G0W0@ωB97X-D3(BJ)//ωB97X-D3(BJ) gives gaseous PH2F (name: fluorophosphine) (remark: not checked against measurements) a vertical ionization energy from occupied level 6 (counted from the HOMO, degenerate levels as one) of 21.5 eV and a vertical ionization energy from occupied level 7 (counted from the HOMO, degenerate levels as one) of 37.6 eV.
G0W0@ωB97X-D3(BJ)//ωB97X-D3(BJ) gives gaseous SiH(OH) (name: hydrido(hydroxo)silicon) (remark: not checked against measurements) a vertical ionization energy from occupied level 6 (counted from the HOMO, degenerate levels as one) of 31.8 eV.